DFT results

Within a collision-limit estimate on PBE0-D3(BJ), the gas-phase reaction Fe(CO)4(NCMe) → Fe(CO)4 + MeCN (NCMe: acetonitrile) (remark: not checked against measurements; a ground state's spin is unsure) is found to have an upper bound on log10(k∞/s⁻¹) at 200 °C of 8.9, an upper bound on log10(k∞/s⁻¹) at 300 °C of 10.7 and an upper bound on log10(k∞/s⁻¹) at 400 °C of 11.9.

One impact of a neutral 15 eV Ar atom on single layer of MoS2 (incident along the normal, aimed at a point 0.1 Å from the middle of the widest gap between the top atoms, on a line that passes 1.73 Å from S at the top and 1.87 Å from S at the top, slab at 0 K, at the moment of the greatest force on the projectile) was studied in PBEsol on r²SCAN geometries (remark: not checked against measurements; one trajectory, not a mean), where its PE vs. resting slab + distant projectile equals 7.56 eV.

Within harmonic transition-state theory on rev-vdW-DF2, the elementary step cyclo[CCHCHCHCHCH]* → cyclo[CCCHCHCHCH]* + H* on the Mo(321) surface (remark: this method missed its lab check on barriers) is found to have a lg(k_fwd/s⁻¹) at 200 °C of 9.2, a lg(k_fwd/s⁻¹) at 300 °C of 10.0, a lg(k_fwd/s⁻¹) at 400 °C of 10.5 and a log10(k_rev/s⁻¹) at 300 °C, per site at unit coverages of 3.5.

a shorted MIM capacitor with a wurtzite Al0.67Sc0.33N(0001) dielectric and Pt(111) electrodes (8 cation planes thick, ordered alloy with zigzag chains of the rarer cation, fcc Pt strained to fit the film, abrupt single-domain model, with 1/3 H added for each outermost cation at its top interface) was studied in RPBE on r²SCAN+rVV10 geometries (remark: not checked against measurements), where its ferroelectric modulation of the two-interface mean electron barrier (P↑ minus P↓) equals -0.08 eV and its excess energy of the P↑ state over the P↓ state equals 0.28 J/m^2.

Within rev-vdW-DF2//r²SCAN+rVV10, the etch step *Ga + *OH + HCl(g) → *Ga-Cl + H2O(g) (HCl turning OH into H2O) on GaN(0001) with OH (θ = 0.75) and H2O (θ = 0.25) coadsorbed on separate surface Ga atoms (periodic surface cell, 1.05 nm² in area) (remark: not checked against measurements; the polar slab has an unscreened field; the surface is metastable, as it has a lower form) is found to have a reaction energy from the separated reactants to the separated products, at the best site found of -0.57 eV.

Within B2GP-PLYP-D3(BJ)//ωB97X-D3(BJ), the gas-phase dissociative ionization e⁻ + pyrrolidine → NC4H8⁺ (rearranged) + H + 2 e⁻ (remark: this method's mean absolute error is over its lab check's limit) is found to have a thermochemical reaction threshold ΔE(0 K) of 8.94 eV.

An O atom (bonded to 4 In; 3.18 Å from the defect) at an O vacancy (charge 0; the missing O was bonded to 3 In; nearest metals In at 1.7 Å, In at 1.8 Å, In at 2.2 Å, In at 3.2 Å and Ga at 3.6 Å) in amorphous phase of In-Ga-Zn-O with 3:1:1 cation stoichiometry was studied in r2SCAN meta-GGA (remark: such values missed their lab check; a learned potential made the glass), where its ¹⁷O C_Q equals 1.75 MHz and its ηQ equals 0.16.

Within LAK on r²SCAN+rVV10 geometries, 2H-WS2 (P63/mmc) with a substitutional Ta_W density of 5.7×10²⁰ cm⁻³ (3.12% of the W sublattice) (layered crystal in bulk form, neutral dopant superlattice, r2SCAN+rVV10 cell parameters of the undoped host, SOC excluded) (remark: not checked against measurements) is found to have a Fermi level depth below the valence band maximum (undoped host, rigid-band approximation, same hole concentration) of 0.368 eV and a density of states at EF with the host bands unperturbed and EF shifted to give the same hole concentration of 2.6e+21 per eV per cm³.

H_i migration in ditungsten carbide (space group #162) (rate-limiting transition state for 3D diffusion, H with 4 W and 3 C neighbors) was studied in r2SCAN meta-GGA, where its lower local-mode energy ħω_⊥ of hydrogen transverse to the path (frozen host) equals 183 meV and its upper local-mode energy ħω_⊥ of hydrogen transverse to the path (frozen host) equals 239 meV.

Ti incorporated on the Zn sublattice (Ti_Zn) in zinc-blende ZnSe was studied in DD-RSH-CAM (remark: this method missed its lab check on levels), where its emission FWHM at 300 K for hole capture in charge state 0 equals 0.31 eV.

An ordered monolayer of the thiol C11H24S (R-SH → RS* + H*, R = undecyl, H* on a surface anion) on clean (001) surface of monoclinic HfO2 (grafting density 2.53 molecules/nm², 2 per simulation cell) was studied in BEEF-vdW on rev-vdW-DF2 geometries (remark: this kind of calculation missed its lab check; such changes were mostly too negative; includes a rearrangement of the surface), where its work function change upon coating (vacuum level shift, no band bending) equals -0.44 eV.

a stack of α-In2Se3-type Ga2Se3 (fourfold side down), α-In2Se3-type Ga2Se3 (fourfold side down) and α-In2Se3-type Ga2Se3 (fourfold side up) (bottom to top) in AbBcA BcCaB CbAaC stacking (stacking sequence read from the bottom up, capital letters denote anions) was studied in r²SCAN+rVV10 (remark: not checked against measurements), where its E_VBM − E_vac(top) at 0.32 of the way from Γ to M equals -5.036 eV, its proportion of the valence-band-edge state localised in layer 1 from the bottom equals 0.00 %, its proportion of the valence-band-edge state localised in layer 2 from the bottom equals 71 %, its proportion of the valence-band-edge state localised in layer 3 from the bottom equals 29 %, its CBM energy at the M point referenced to the top-surface vacuum level equals -4.754 eV and its CBM weight on layer 1 from the bottom equals 97 %.